First-principles data

PBEsol ΔSCF on r2SCAN+rVV10 geometries predicts that a Hf atom (bonded to 4 Cl, and to 2 O of the surface) of intact adsorbed HfCl4 on hydroxyl-covered anatase TiO$_2$(001) with a terminal OH density of 4.7 × 10¹⁴ cm⁻² (adsorption density 0.78 nm⁻²) (remark: not checked against measurements; the real surface's full reconstruction is left out; less sure for a transition metal in a compound) has a shift in Hf 4f7/2 core ionisation energy relative to hafnium attached to 4 Cl in HfCl$_4$ gas of -1.46 eV. PBEsol ΔSCF on r2SCAN+rVV10 geometries predicts that a surface Hf atom (bonded to 5 O and F, and to Cl of the adsorbate; 3.3 Å below the adsorbate-free surface's top heavy atom) beside intact adsorbed BCl3 on amorphous HfO$_2$ bearing 6.7 fluorine atoms per square nanometer (adsorption density 0.84 nm⁻²) (remark: its lab check passed, but had no case like this; one small patch, and a learned potential made the glass; the surface is metastable, as it has a lower form; less sure for a transition metal in a compound) has a Hf 4f7/2 CLS relative to the substrate component of 0.77 eV. r2SCAN ΔSCF on r2SCAN+rVV10 geometries gives a Hf atom (bonded to 4 Cl, and to 2 N of the surface) of intact adsorbed HfCl4 on bare (10$\bar{1}$0) β-Si$_3$N$_4$ (adsorption density 0.76 nm⁻²) (remark: not checked against measurements; partly dissociated, with a bond stretched by over 18%; at best metastable, as a reacted form is lower; less sure, as electrons probably drifted into a level that the hole pulls down; less sure for a transition metal in a compound) a shift in Hf 4f7/2 core ionisation energy relative to hafnium attached to 4 Cl in HfCl$_4$ gas of -0.17 eV and a Hf 4f7/2 core-level shift minus its initial-state part, relative to Hf bonded to 4 Cl in gas-phase HfCl$_4$ of -1.48 eV. PBEsol ΔSCF on r2SCAN+rVV10 geometries gives a Hf atom (in C8H21HfO4; bonded to 4 O, and to 3 Ru of the surface) of reacted Hf(OEt)4 (turned into C8H21HfO4 (with H from the slab, on Ru)) on Ru(0001) with one fcc-bound H atom per top-layer Ru atom (adsorption density 0.63 nm⁻²) (remark: not checked against measurements; other products may be lower; less sure for a transition metal in a compound) a core-level Hf 4f7/2 binding-energy shift (relative to Hf bonded to 4 O in gaseous Hf(OEt)4, after adding the adsorbate-free surface's work function) of -0.74 eV.